bare Mo(110) vs. methylated amorphous SiO₂ standing in for SiOCH, σ(Si-CH₃) = 2.8 nm⁻², σ(OH) = 1.4 nm⁻², initial uptake of Mo(CO)6 with no inhibitor, p_precursor = 10 Pa | transition-state theory on r2SCAN+rVV10 (no better than guessing on published processes) (remark: this method missed its lab check on sticking probabilities; first steps on ideal surfaces, not a film's selectivity; one patch of a glass that a learned potential made; the slab may have a lower form; this approach missed its lab check on selectivity; uptake on Mo(110) may be too high) | log10 of the uptake rate on Mo(110) over that on SiOCH (150 °C) 13.7 | log10 of the uptake rate on Mo(110) over that on SiOCH (250 °C) 11.7 | log10 of the uptake rate on Mo(110) over that on SiOCH (350 °C) 10.3